a polar o-phase (Pca21) Hf<sub>0.5</sub>Zr<sub>0.5</sub>O<sub>2</sub> (001) film with 8 layers of metal ions and vacuum on both sides ([001] polar axis, Hf and Zr on alternating atomic planes, coverage per 26 Å² of 1 OH⁻ (positive face) and 1 H⁺ (negative face)) was studied in r2SCAN+rVV10 (remark: not checked against measurements), where its average bond distance in metal layer 1 counting from the positively polarised surface equals 2.086 Å, its average bond distance in metal layer 2 counting from the positively polarised surface equals 2.143 Å, its average bond distance in metal layer 3 counting from the positively polarised surface equals 2.140 Å, its average bond distance in metal layer 4 counting from the positively polarised surface equals 2.140 Å, its average bond distance in metal layer 5 counting from the positively polarised surface equals 2.140 Å and its average bond distance in metal layer 6 counting from the positively polarised surface equals 2.140 Å. a polar o-phase (Pca21) HfO<sub>2</sub> (001) film with 12 layers of metal ions and vacuum on both sides (P ∥ c, 1×2 cell, 1 O²⁻ moved (P− face → P+ face) per 52 Å²) was studied in r2SCAN+rVV10 (remark: not checked against measurements), where its average bond distance in metal layer 1 counting from the positively polarised surface equals 2.031 Å, its average bond distance in metal layer 2 counting from the positively polarised surface equals 2.124 Å, its average bond distance in metal layer 3 counting from the positively polarised surface equals 2.138 Å, its average bond distance in metal layer 4 counting from the positively polarised surface equals 2.132 Å, its average bond distance in metal layer 5 counting from the positively polarised surface equals 2.132 Å and its average bond distance in metal layer 6 counting from the positively polarised surface equals 2.132 Å. a free-standing (011) film of 7 cation layers cut from non-polar orthorhombic (Pbcn) ZrO2 (indexed on a 5.0 × 5.6 × 5.2 Å cell, bare) was studied in r2SCAN+rVV10 (remark: not checked against measurements; the Pbcn crystal isn't quite a minimum; the film left that phase as it relaxed, and what it became depends on the search), where its avg. bond length (cation layer no. 1 from the surface, top/bottom avg.) equals 2.041 Å, its avg. bond length (cation layer no. 2 from the surface, top/bottom avg.) equals 2.081 Å, its avg. bond length (cation layer no. 3 from the surface, top/bottom avg.) equals 2.122 Å and its avg. bond length (cation layer no. 4 from the surface, top/bottom avg.) equals 2.107 Å.